Calculated properties

amorphous silicon barium phosphorus oxide (Si0.5Ba0.25P0.25O1.875) by r²SCAN with HSE06's shift (remark: a learned potential made the glass) => calculated Tauc gap 6.90 eV, refractive index at 633 nm 1.570
amorphous zirconium lanthanum silicon oxide (Zr0.5La0.38Si0.12O1.81) by r²SCAN with HSE06's shift (remark: a learned potential made the glass) => calculated Tauc gap 5.37 eV, refractive index at 633 nm 2.059
amorphous indium hafnium tin oxide (In0.61Hf0.29Sn0.1O1.695) by r²SCAN with HSE06's shift (remark: a learned potential made the glass) => calculated Tauc gap 2.90 eV, refractive index at 633 nm 2.078
amorphous Zr55Si37La8 oxide by r²SCAN with HSE06's shift (remark: a learned potential made the glass) => calculated Tauc gap 5.47 eV, refractive index at 633 nm 1.937
amorphous SiCaON (38.5 at.% Si, 2 at.% Ca, 20.2 at.% O and 39.2 at.% N) by r²SCAN with HSE06's shift (remark: a learned potential made the glass) => calculated Tauc gap 4.65 eV, refractive index at 633 nm 1.882
amorphous Al63Hf37 oxynitride with 41% N by r²SCAN with HSE06's shift (remark: a learned potential made the glass) => calculated Tauc gap 3.94 eV, refractive index at 633 nm 2.079
amorphous Se-As-Te (32 at.% As and 10 at.% Te, balance Se) by r²SCAN with HSE06's shift (remark: a learned potential made the glass; this method failed a lab check: Tauc gap, between like materials) => calculated Tauc gap 1.24 eV
amorphous HfAlON (31.9 at.% Hf, 3.5 at.% Al, 55.5 at.% O and 9 at.% N) by r²SCAN with HSE06's shift (remark: a learned potential made the glass) => calculated Tauc gap 4.11 eV, refractive index at 633 nm 2.173
amorphous (SiO2)0.837(Na2O)0.07(B2O3)0.047(P2O5)0.047 by r²SCAN with HSE06's shift (remark: a learned potential made the glass) => calculated Tauc gap 7.02 eV, refractive index at 633 nm 1.468
amorphous aluminum zirconium lanthanum oxide (Al0.37Zr0.35La0.28O1.675) by r²SCAN with HSE06's shift (remark: a learned potential made the glass) => calculated Tauc gap 5.47 eV, refractive index at 633 nm 1.991
amorphous Te-Ge-Se (31 at.% Ge and 21 at.% Se, balance Te) by r²SCAN with HSE06's shift (remark: a learned potential made the glass; this method failed a lab check: Tauc gap, between like materials) => calculated Tauc gap 0.805 eV
amorphous Te-Si-S (22 at.% Si and 20 at.% S, balance Te) by r²SCAN with HSE06's shift (remark: a learned potential made the glass; this method failed a lab check: Tauc gap, between like materials) => calculated Tauc gap 0.969 eV
amorphous Hf-Zr-Lu-O (cation ratio Hf:Zr:Lu = 79:11:10) by r²SCAN with HSE06's shift (remark: a learned potential made the glass) => calculated Tauc gap 5.37 eV, refractive index at 633 nm 2.108
amorphous Si40Zr32Y28 oxynitride with 49% N by r²SCAN with HSE06's shift (remark: a learned potential made the glass) => calculated Tauc gap 3.76 eV, refractive index at 633 nm 2.179
amorphous Zr48Al31Hf21 oxide by r²SCAN with HSE06's shift (remark: a learned potential made the glass) => calculated Tauc gap 5.37 eV, refractive index at 633 nm 2.027
amorphous AlYSiON (26.8 at.% Al, 11.9 at.% Y, 3.8 at.% Si, 40.8 at.% O and 16.7 at.% N) by r²SCAN with HSE06's shift (remark: a learned potential made the glass) => calculated Tauc gap 4.56 eV, refractive index at 633 nm 1.890
amorphous SiAlYBON (22.1 at.% Si, 10.6 at.% Al, 5.7 at.% Y, 2.5 at.% B, 32.5 at.% O and 26.6 at.% N) by r²SCAN with HSE06's shift (remark: a learned potential made the glass) => calculated Tauc gap 4.85 eV, refractive index at 633 nm 1.850
amorphous Sb27Ge16Te43Se14 by r²SCAN with HSE06's shift (remark: a learned potential made the glass; this method failed a lab check: Tauc gap, between like materials) => calculated Tauc gap 0.676 eV
amorphous aluminum silicon magnesium phosphorus oxide (Al0.3Si0.3Mg0.26P0.14O1.66) by r²SCAN with HSE06's shift (remark: a learned potential made the glass) => calculated Tauc gap 6.32 eV, refractive index at 633 nm 1.575
amorphous Ta-Si-O (cation ratio Ta:Si = 90:10) by r²SCAN with HSE06's shift (remark: a learned potential made the glass) => calculated Tauc gap 4.75 eV, refractive index at 633 nm 2.051
amorphous SiBON (27.7 at.% Si, 11.9 at.% B, 34.4 at.% O and 26 at.% N) by r²SCAN with HSE06's shift (remark: a learned potential made the glass) => calculated Tauc gap 5.12 eV, refractive index at 633 nm 1.699
amorphous bismuth zirconium oxide (Bi0.51Zr0.49O1.745) by r²SCAN with HSE06's shift (remark: a learned potential made the glass) => calculated Tauc gap 3.55 eV, refractive index at 633 nm 2.262
amorphous SiBAlON (29.9 at.% Si, 4.4 at.% B, 2.6 at.% Al, 48.6 at.% O and 14.5 at.% N) by r²SCAN with HSE06's shift (remark: a learned potential made the glass) => calculated Tauc gap 5.88 eV, refractive index at 633 nm 1.586
amorphous Zr-Mg-O (cation ratio Zr:Mg = 76:24) by r²SCAN with HSE06's shift (remark: a learned potential made the glass) => calculated Tauc gap 5.18 eV, refractive index at 633 nm 2.117